Calculated properties

We ran PBE+D3 on a neutral V(Sb) center (site 3 of 3) in a sheet of BiSb3Te6 (20 atoms per supercell) (remark: doubtful) and found that its work function φ is 5.05 eV. When an As(Ge) center in ordered Ge0.25Si0.75 (Fmm2) (substituted fraction x = 1/8) is calculated with DFT (r2SCAN) (remark: doubtful: it includes the strain energy of another functional's geometry), the substitution energy is 0.36 eV. When a neutral O(i) center in GeSe2 (P-3m1) (in the selenium-rich limit, using a cell of 27 atoms) is calculated with rev-vdW-DF2, the defect formation energy is -0.91 eV. We ran DFT (PBE) on ordered Ba0.5Sr0.5HfO3 (Cmmm) and found that its harmonic mean of the directional hole effective masses is 1.304 m₀, its G_H is 94.83 GPa, its isotropic Young's modulus in the Voigt–Reuss–Hill (VRH) scheme is 234.9 GPa, its highest zone-center phonon frequency of the computed cell is 763.0 1/cm, its isotropic Poisson ratio (VRH) is 0.238 and its polycrystalline longitudinal elastic wave velocity v_l is 5.968 km/s. When TiSSe (P3m1) is calculated with PBE+D3(BJ), the density of states within about 0.4 eV of the Fermi energy is 0.289 states/eV per atom. We ran DFT (r2SCAN) on an Al(Zn) center in ordered Cd0.5Zn0.5O (P-4m2) (substituted fraction x = 1/8) (remark: doubtful) and found that its substitution energy is -3.90 eV. We ran PET-OMAD-S (machine-learned potential) on a Mg(Ga) center (site 2 of 3) in Ga3Al4As7 (Cm) (substituted fraction x = 1/9) and found that its substitution energy is 0.31 eV. When the (100) ScSnSe2I surface (I-4m2) (t_film = 6.8 Å) is calculated with BLYP, the E_vac − E_CBM is 4.30 eV.